DFT results

According to DFT (r2SCAN), SiSn2GeO8 (Cmm2) has a ΔHf of -2.06 eV per atom.